Simulation summary

With PET-OMAD-S (machine-learned potential), we obtain for ordered Sc0.6Ga0.4N (I4/mmm, tetragonal) an atomic volume of 11 A^3/atom.
With r2SCAN+D3(BJ), we obtain for As2S2Te (I41md, tetragonal) (remark: doubtful) an electron band mass of 1.34 m_e.
With PBE, we obtain for Sc3Al2InN6 (C2/m, monoclinic) a hole eff. mass (directional harmonic avg.) of 0.301 m_e.
With PBE+U, we obtain for Bi2Co4O9 (Pbam) an atomic volume of 13 A^3/atom.